Calculated properties

reaction TiCpCl3* → Ti(cyclo[CCHCHCHCH])Cl3* + H* on Al-terminated γ-TiAl(110) precovered with 7.3 CH3 per nm², cell cross-section 1.37 nm^2 / harmonic transition-state theory on optB88-vdW//rev-vdW-DF2 (remark: the same calculation in rev-vdW-DF2 missed its lab check on clean surfaces' barriers; the surface itself rearranges; the layer rearranges into a lower form than its reference; the barrier may be too high, as the path starts above the reactants' lowest state; counts from the reactant's rearranged layer; the top may be too high, as its layer is in a higher form than the reactant's; a lower path, on which other bonds change too, may exist; may be too fast, as any rise to the separated fragments isn't counted) / log10 of the forward rate constant in s⁻¹ (200 °C) -16.4 / log10 of the forward rate constant in s⁻¹ (300 °C) -11.5 / log10 of the forward rate constant in s⁻¹ (400 °C) -8.0
first intermediate of Ge–O bond scission in Ge(OH)3-OGe(OH)3 (GeO2 cluster model) by HF in water, 1 further explicit water, etchant at 1 mol/L, associative path; at this point: adduct / B3LYP-D4/C-PCM / Ge-O distance (bond to the leaving group) 1.857 Å / Ge-F distance (new bond) 1.881 Å / angle between the new bond and the bond to the leaving group 177 degrees
bixbyite In2O3 [Ia-3], Tc on In's site, on the In site with 6 O neighbours at a mean 2.19 Å, net spin 1 μB at charge +3 and 2 μB at charge +2 / HSE / mass-weighted displacement ΔQ between the charge states (+3/+2) 2.31 amu^½ Å / largest displacement of an atom between the charge states (+3/+2) 0.18 Å
α-SiO2 (quartz) (10-10) with 7.6 vicinal Si–OH per nm², etch step (*O)3SiF + HF(g) + NH3(g) → (*O)2SiF2 + *OH + NH3(g) (HF breaking the Si-O back bond, with NH3 as the proton's relay), supercell cross-section 1.31 nm² / HSE06-D3(BJ)//r2SCAN+rVV10 (remark: r2SCAN+rVV10 missed its lab check on barriers; a better way to the gas may need less; a higher saddle may lie on the way; a proton is already shared or passed in the adsorbed state; the reference surface relaxed to a lower form) / overall barrier (largest rise from any state to a later one, desorption included) 2.21 eV
cubic yttrium(III) oxide, Ti dopant on an Y site, Y site with 6 O ligands, mean bond length 2.28 Å, net spin moment 1 μB when the charge is +2 and 0 μB when it is +1, metastable geometry at charge +1 / DD-r2SCAN (remark: the host itself traps this carrier about as well) / transition level above valence band (+2/+1) 1.12 eV / transition level below conduction band (+2/+1) 5.69 eV
gas-phase dissociative electron attachment e⁻ + SbMe2(NEtMe) → SbMe(NEtMe) + CH3⁻ / B2GP-PLYP-D3(BJ)//ωB97X-D3(BJ) (remark: not checked against measurements) / thermochemical threshold energy at 0 K 2.42 eV
amorphous Si3N4 with 4.3 F and 4.3 NH per nm², etch step (*N)3SiF + H(g) → (*N)2SiF• + *NH (H• breaking the Si-N back bond, from the N side), at a site with one Si that starts bonded to F at 1.58, N at 1.73, N at 1.77 and N at 1.80 Å, whose 1.73 Å bond breaks, 1.16 nm² cell / r2SCAN+rVV10 (remark: one patch of a glass that a learned potential made; one site of one small amorphous model; the surface is metastable, as it has a lower form) / highest occupied level of the slab (before the step, relative to vacuum) -6.24 eV / lowest unoccupied level of the slab (before the step, relative to vacuum) -2.20 eV
BCl on Rh(100) / optB88-vdW//rev-vdW-DF2 (remark: the same calculation in rev-vdW-DF2 missed its lab check) / formation energy (against BH3(g), HCl(g) and H2(g)) -3.02 eV
reaction MoCp2* → Mo(cyclo[CCHCHCHCH])(Cp)* + H* on Si-terminated Mo5Si3(110) / RPBE//rev-vdW-DF2 (remark: this method puts whole depositions too far uphill) / reaction energy (each species adsorbed separately) -0.78 eV
interstitial Nb in amorphous Ta39Al14N47, initially placed in the largest voids and relaxed, averaged over sites / r²SCAN (remark: not checked against measurements; a learned potential made the glass) / solution energy (against bulk Nb) 1.10 eV
cubic calcium difluoride [Fm-3m], Y dopant on a Ca site, total magnetic moment 1 μB for q = 0 and 0 μB for q = -1, metastable configuration at q = 0 / r²SCAN (remark: one charge is never the lowest (negative U)) / mass-weighted displacement ΔQ between the charge states (0/-1) 2.57 amu^½ Å / largest displacement of an atom between the charge states (0/-1) 0.34 Å
gaseous MgI, name: magnesium monoiodide / binary-encounter-Bethe (BEB) theory on G0W0 levels//ωB97X-D3(BJ) (remark: not checked against measurements) / electron energy at the peak of the ionization cross section 44 eV
wurtzite gallium(III) nitride [P63mc], complex formed by a P dopant on a N site and a vacancy on the N sublattice, charge 0, Cs symmetry, local vibrational mode: the 3rd highest of 3, in a phonon gap / HSE06 at r2SCAN's lattice (remark: its lab check passed, but had no case like this) / harmonic wavenumber 448 cm-1
ordered Hf0.5Zr0.5O2 [P-1], Pt dopant on a Hf site, alloy with ordered site occupancies / r²SCAN / distance from the Pt atom to its nearest neighbour, O (charge +2) 1.93 Å / displacement of the Pt atom from the lattice site (charge +2) 0.08 Å / distance from the Pt atom to its nearest neighbour, O (charge -2) 1.97 Å / displacement of the Pt atom from the lattice site (charge -2) 0.83 Å / distance from the Pt atom to its nearest neighbour, O (charge -4) 1.93 Å / displacement of the Pt atom from the lattice site (charge -4) 1.41 Å
β-gallia [C2/m], complex formed by a Fe dopant on a Ga site and a Mg dopant on a Ga site, -1 charge state, spin-5/2, at Ga sites with 6 and 6 O neighbors at average distances of 2.00 and 2.00 Å respectively, near-C1 symmetry / r2SCAN on HSE06 geometries / net spin on all the Fe atoms 4.18 electrons / net spin on all the Ga atoms 0.04 electrons / net spin on all the Mg atoms 0.00 electrons / net spin on all the O atoms 0.77 electrons
amorphous In-Ga-Zn oxide (In:Ga:Zn = 1:4:1), In atom (bonded to 5 O; 3.64 Å from the defect) at an O vacancy (charge 0; the missing O was bonded to 2 Ga; nearest metals Ga at 1.7 Å, Ga at 1.7 Å, Zn at 2.7 Å, Ga at 2.9 Å and Zn at 3.1 Å) / HSE06 on r2SCAN geometries (remark: such values missed their lab check, which had only other elements; a learned potential made the glass) / quadrupole coupling C_Q of ¹¹⁵In 132 MHz
single Cr atom adsorbed at an A-type, square-microfaceted step of Ag(111) / transition-state theory on r2SCAN+rVV10 (remark: this method missed its lab check on barriers) / rate per path of hopping along the step's foot (25 °C) 1.7e+08 s⁻¹ / rate per path of hopping along the step's foot (100 °C) 1.2e+09 s⁻¹ / rate per path of hopping along the step's foot (250 °C) 1.2e+10 s⁻¹ / rate per path of hopping along the step's foot (400 °C) 4.1e+10 s⁻¹
cubic gold [Fm-3m], Cu replacing Au at the coherent twin interface with (111) twin plane, bulk site taken as the zero of energy / RPBE on rescaled r2SCAN geometries (VASP) (remark: not checked against measurements) / site energy (0.0 Å from the fault's middle, in hexagonal stacking) 0.012 eV / site energy (2.4 Å from the fault's middle, in cubic stacking) 0.008 eV
aqueous cleavage of the Si-Si bond of Si(OH)-Si across the dimer of a nine-atom cage cut from Si(100) and capped with H (a cluster model of silicon) by F⁻, with 3 extra explicit water molecules and 1 M etchant, via an associative route / LC-ωPBE-D3(BJ)/SMD//B3LYP-D4 (remark: this method missed its lab check) / Gibbs energy barrier at 25 °C (largest rise from the reactants or any minimum reached first) 58.9 kJ/mol / log10 of the Eyring rate per bond in s⁻¹ (25 °C, 1 mol/L of etchant) 2.5
H interstitial near the o-Hf0.5Zr0.5O2(100)/a-Al2O3 interface, 0.2 Å into the orthorhombic Hf0.5Zr0.5O2 from interface 2, bonded to 1 O at charge +1, bonded to 1 Al at charge -1, Fermi level at the VBM of orthorhombic Hf0.5Zr0.5O2, against H2 molecules / HSE (remark: one site in one model; the H stays a proton, with its electrons on the stack's own atoms; not checked against measurements) / formation energy (charge 0) 2.11 eV
monoclinic (P21/c) ZrO2 with Se on 3.12% of the anion sites, supercell of Zr32O62Se2, σ_ij = 0 for all components / r2SCAN+rVV10 / density 5.951 g/cm³ / effective polar phonon frequency 329 cm-1
clean tetragonal W2N(001) with the β-Mo2N structure, ordered monolayer of the carboxylic acid C19H38O2 (R-COOH → RCOO* + ½ H2, R = octadecyl), coverage 3.64 molecules nm⁻², 2 per surface cell / r2SCAN+rVV10 on rev-vdW-DF2 geometries (remark: not checked against measurements; the uncoated surface has a lower, rebuilt form) / reaction energy per molecule (from the uncoated surface and the gas, negative if favourable) -4.44 eV
4H-carborundum [P63mc], complex formed by an Al dopant on a Si site and a C self-interstitial, 4H host, defect with charge +3 and Cs point-group symmetry / r²SCAN (remark: further local modes may be missing) / mean distance from C to 2 C neighbours (for the defect's C) 1.333 Å / mean distance from Al to 2 C neighbours (for the defect's Al) 1.870 Å / net spin moment 0 μB
tetragonal Ru2Al3 [I4/mmm], unsupported (101) film with a thickness of 1.86 nm, made, atomic layers: 31, termination: Al on both faces, as-cut spacing to next Al layer: 0.58 Å / r²SCAN (remark: this method missed its lab check on elements' work functions) / work function 4.04 eV